| compound | case | functional | remark | Ti 2p CLS vs. the same atom with the defect absent [eV] | Ti 2p initial-state shift referenced to the same atom without the defect [eV] | final-state (screening) contribution to the Ti 2p binding energy shift relative to the same atom in the defect-free structure [eV] |
|---|---|---|---|---|---|---|
| orthorhombic Hf0.5Zr0.5O2 thin film between (111)-oriented TiN electrodes, with 5.6 additional oxygen atoms per square nanometer | Ti atom (bonded to 1 C at 2.09 Å and 5 N at 2.10 to 2.17 Å; bonded to the added C; 2.3 Å into the electrode from the electrode's outer plane that the polarization points towards) at C on N's site (1.1 Å into the electrode from the electrode's outer plane that the polarization points towards) in a stack | PBEsol ΔSCF on r2SCAN geometries | atoms' shifts narrowly missed their lab check; one small model of the interface; the oxide has a head-to-head domain wall | -0.10 | -0.17 | 0.07 |